Calculated properties

At the DFT-r2SCAN level, a Sc3YO6(001) slab (space group P2_1/m, monoclinic) (O-terminated, with ScO beneath) shows a vertical relaxation of surface oxygen (negative towards the centre of the slab) of -0.05 Å.
At the r2SCAN+rVV10 level, the (010) surface of In3PS3 (space group Pmn21) (ending in InS over S, InS and InP) shows a vertical relaxation of surface indium (negative towards the centre of the slab) of -0.20 Å and a vertical relaxation of surface sulfur (negative towards the centre of the slab) of 0.71 Å.
According to DFT-r2SCAN, the (001) surface of Y2AlGe3 (space group Pnma) (ending in Y over Ge) has a vertical relaxation of surface yttrium (negative towards the centre of the slab) of -0.05 Å.
At the DFT-r2SCAN level, a V4SnO12(001) slab (space group C2, monoclinic) (O-terminated, with half a layer of V and O beneath) shows a vertical relaxation of surface oxygen (negative towards the centre of the slab) of 0.16 Å.
According to DFT-r2SCAN, a kagome SnFe(0001) slab (terminated by half a layer of Sn, with Fe3Sn beneath) has a vertical relaxation of surface tin (negative towards the centre of the slab) of 0.02 Å.
At the DFT-r2SCAN level, an ordered MgSe0.5S0.5(10-11) slab (space group R-3m, rhombohedral) (terminated by half a layer of Se, with Mg beneath) shows a vertical relaxation of surface selenium (negative towards the centre of the slab) of 0.34 Å.
According to DFT-r2SCAN, the (001) surface of LaYCuSi3 (space group Fmmm) (ending in half a plane of La over 2 Si) has a vertical relaxation of surface lanthanum (negative towards the centre of the slab) of -0.12 Å.
At the DFT-r2SCAN level, the (01-11) surface of Yb2O2Se (space group P-3m1) (ending in O over Yb) shows a vertical relaxation of surface oxygen (negative towards the centre of the slab) of -0.15 Å.
According to DFT-r2SCAN, the (110) surface of Nb (space group Im-3m) (ending in Nb over Nb) has a vertical relaxation of surface niobium (negative towards the centre of the slab) of -0.10 Å.
According to DFT-r2SCAN, a Ru2GdGe2(001) slab (space group I4/mmm, tetragonal) (terminated by half a layer of Gd, with Ge beneath) has a vertical relaxation of surface gadolinium (negative towards the centre of the slab) of -0.54 Å.
At the r2SCAN+U level, the (021) surface of SrW2O6 (space group C2/m) (ending in O over O and W) shows a vertical relaxation of surface oxygen (negative towards the centre of the slab) of -0.19 Å.
At the DFT-r2SCAN level, an ordered Ba0.5Ca0.5CrO4(0001) slab (space group P-3m1, trigonal) (terminated by half a layer of Ba, with O beneath) shows a vertical relaxation of surface barium (negative towards the centre of the slab) of -0.33 Å.